Simulation summary

Calculations on I-42m Cu2ZnGeSe4(001) on Pa-3 PtP2(100) with r2SCAN+rVV10 yield a work of interfacial separation of 0.993 J/m², a shortest interatomic distance across the interface of 2.30 angstrom and an interface dipole barrier of -0.375 eV.
Calculations on orthorhombic zirconium disilicide (010) on tetragonal thallium indium ditelluride (110), lattice match 2 with r2SCAN+rVV10 (remark: this method failed a lab check: work of separation) yield a work of interfacial separation of 0.985 J/m².
Calculations on tetragonal Ba$_2$ZrO$_4$(001) on tetragonal zinc tin arsenide (100) with r2SCAN+rVV10 yield a work of interfacial separation of 0.924 J/m², a shortest interatomic distance across the interface of 1.99 angstrom and an interface dipole barrier of -2.34 eV.
With r2SCAN+rVV10 with HSE06 band edges, we obtain for the trigonal zirconium disulfide (0001)/trigonal Ag$_2$BaS$_2$(0001) heterointerface a VBO (ZrS$_2$ − Ag$_2$BaS$_2$) of -1.17 eV and a CBO (ZrS$_2$ − Ag$_2$BaS$_2$) of -1.48 eV.
With r2SCAN+rVV10, we obtain for rhombohedral bismuth(01-12) on rhombohedral ZnPtF$_6$(01-12) (remark: this method failed a lab check: work of separation) a work of interfacial separation of 0.529 J/m².
With r2SCAN+rVV10, we obtain for monolayer antimonene on Cu(100) a rigid work of separation of 1.27 J/m², an interlayer spacing at the contact of 2.32 angstrom, a work function Φ of the contact of 4.67 eV and a VL shift on addition of the two-dimensional layer of -0.403 eV.
With r2SCAN+rVV10, we obtain for the osmium(0001)/1L-GaS junction a rigid work of separation of 0.958 J/m², an interlayer spacing at the contact of 2.36 angstrom, a work function Φ of the contact of 5.48 eV and a VL shift on addition of the two-dimensional layer of -1.21 eV.
With r2SCAN+rVV10 with HSE06 band edges, we obtain for the rhombohedral NaErS$_2$(10-11)/hexagonal molybdenum ditelluride (0001) heterointerface, lattice match 2 (remark: 4f levels left out) a VBO (NaErS$_2$ − MoTe$_2$) of -0.871 eV and a CBO (NaErS$_2$ − MoTe$_2$) of 1.06 eV.
Calculations on the orthorhombic disilicon dinitride oxide (100)/monoclinic niobium pentoxide (100) heterointerface with r2SCAN+rVV10 with HSE06 band edges yield a VBO (Si$_2$N$_2$O − Nb$_2$O$_5$) of 0.675 eV and a CBO (Si$_2$N$_2$O − Nb$_2$O$_5$) of 3.22 eV.
Calculations on the rhombohedral gallium fluoride (01-12)/trigonal silica(10-10) heterointerface with r2SCAN+rVV10 with HSE06 band edges yield a CBO (GaF$_3$ − SiO$_2$) of -1.97 eV.
With r2SCAN+rVV10, we obtain for hexagonal cobalt(0001) on cubic platinum(111) a work of interfacial separation of 4.54 J/m², a shortest interatomic distance across the interface of 2.44 angstrom and a contact potential difference Φ(Co) − Φ(Pt) of -0.628 eV.
With r2SCAN+rVV10, we obtain for Im-3m Ta(110) on P-3m1 La2O2S(0001), fit 2 (remark: this method failed a lab check: work of separation) a work of interfacial separation of 1.85 J/m².
With r²SCAN, we obtain for Co$_3$FeMn$_4$(014) [Immm, no. 71] an E$_{vac}$ − E$_F$ of 3.75 eV.
With r2SCAN+rVV10 with HSE06 band edges, we obtain for the orthorhombic lead chloride (001)/monoclinic ditellurium pentoxide (100) heterointerface a VBO (PbCl$_2$ − Te$_2$O$_5$) of 0.105 eV and a CBO (PbCl$_2$ − Te$_2$O$_5$) of 1.03 eV.
With HSE06+SOC, we obtain for the interface of indium arsenide with InP$_{0.625}$Sb$_{0.375}$, (001) orientation, at the in-plane lattice constant of InAs a CBO (InP$_{0.625}$Sb$_{0.375}$ − InAs) of 0.445 eV, a VBO (InAs − InP$_{0.625}$Sb$_{0.375}$) of -0.214 eV, a computed band gap E$_g$ of InAs of 0.300 eV and a computed band gap E$_g$ of InP$_{0.625}$Sb$_{0.375}$ of 0.531 eV.
With r2SCAN+rVV10, we obtain for trigonal bismuth phosphate (0001) on hexagonal molybdenum diselenide (0001) a work of interfacial separation of 0.307 J/m², a shortest interatomic distance across the interface of 3.06 angstrom and an interface dipole barrier of 0.0268 eV.
With r2SCAN+rVV10 with HSE06 band edges, we obtain for monolayer arsenene on Rh(110) (remark: the sheet didn't stay whole; this method failed a lab check: a barrier's change between two contacts, against spectra) an n-SBH of 0.978 eV and a p-SBH of 1.13 eV.
Calculations on cubic Nb$_3$Te(100) on orthorhombic nickel monosilicide (001) with r2SCAN+rVV10 yield a work of interfacial separation of 3.89 J/m², a shortest interatomic distance across the interface of 2.55 angstrom and a contact potential difference Φ(Nb$_3$Te) − Φ(NiSi) of -0.831 eV.
Calculations on Hf2ZrC3 [P-3m1] with r²SCAN yield a magnetic moment of 0.00 μ_B/atom.
With r2SCAN+rVV10, we obtain for cubic vanadium nitride (100) on tetragonal AgLaOS(001) a shortest interatomic distance across the interface of 2.26 angstrom.
Calculations on orthorhombic Cr$_3$C(001) on trigonal hafnium diselenide (0001) with r2SCAN+rVV10 with HSE06 band edges (remark: this method failed a lab check: a barrier's change between two metals on one substrate) yield an n-SBH of 0.167 eV and a p-SBH of 0.832 eV.
Calculations on the interface of In$_{0.5}$Ga$_{0.5}$As with In$_{0.625}$Al$_{0.25}$Ga$_{0.125}$P, (001) orientation, at the in-plane lattice constant of InP with HSE06+SOC yield a CBO (In$_{0.625}$Al$_{0.25}$Ga$_{0.125}$P − In$_{0.5}$Ga$_{0.5}$As) of 0.636 eV, a VBO (In$_{0.5}$Ga$_{0.5}$As − In$_{0.625}$Al$_{0.25}$Ga$_{0.125}$P) of 0.441 eV, a computed band gap E$_g$ of In$_{0.5}$Ga$_{0.5}$As of 0.652 eV and a computed band gap E$_g$ of In$_{0.625}$Al$_{0.25}$Ga$_{0.125}$P of 1.73 eV.
Calculations on R-3m LaCuO2(01-12) on R-3m CuGaO2(01-12), fit 2 with r2SCAN+rVV10 with HSE06 band edges yield a VBO (LaCuO$_2$ − CuGaO$_2$) of -0.567 eV and a CBO (LaCuO$_2$ − CuGaO$_2$) of 0.809 eV.
Calculations on MnCo2Ga8 [Cmmm] with r²SCAN yield a ρ of 6.81 g/cm^3, an E$_{hull}$ (compound itself excluded from the hull) of 38 meV per atom, a cohesive energy E$_c$ of 3.37 eV atom⁻¹ and an electronic density of states at the Fermi level N(E$_F$) of 0.34 per eV per atom.
With r2SCAN+rVV10 with HSE06 band edges, we obtain for Mo(110) on top of Ag2BaSnSe4(100) (remark: this method failed a lab check: a barrier's change between two metals on one substrate) an n-SBH of 0.977 eV and a p-SBH of -0.105 eV.
Calculations on P4/mbm Hf3Si2(110) on F-43m AlSb(110) with r2SCAN+rVV10 with HSE06 band edges (remark: this method failed a lab check: a barrier's change between two metals on one substrate) yield an n-SBH of 0.852 eV and a p-SBH of 0.702 eV.
Calculations on cubic barium selenide (100) on tetragonal tin dioxide (100), lattice match 2 with r2SCAN+rVV10 yield a work of interfacial separation of 0.914 J/m², a shortest interatomic distance across the interface of 2.51 angstrom and an interface dipole barrier of -2.33 eV.
With r2SCAN+rVV10, we obtain for cubic Co$_2$FeAl(110) on orthorhombic calcium stannate (001) (remark: this method failed a lab check: work of separation) a work of interfacial separation of 2.31 J/m².
With r2SCAN+rVV10, we obtain for Cmcm CaAg(111) on Fm-3m Cu(110), fit 2 a work of interfacial separation of 2.22 J/m², a shortest interatomic distance across the interface of 2.53 angstrom and a contact potential difference Φ(CaAg) − Φ(Cu) of -1.40 eV.
Calculations on Pm-3m NdHg(111) on C2/m ZnV2O6(10-1) with r2SCAN+rVV10 yield a shortest interatomic distance across the interface of 2.15 angstrom.
Calculations on cubic strontium sulfide (100) on cubic lead selenide (100) with r2SCAN+rVV10 yield a work of interfacial separation of 0.898 J/m², a shortest interatomic distance across the interface of 3.04 angstrom and an interface dipole barrier of -1.02 eV.
With r2SCAN+rVV10, we obtain for Cmcm NiB(110) on R-3m LaCuO2(01-12) (remark: this method failed a lab check: work of separation) a work of interfacial separation of 1.74 J/m².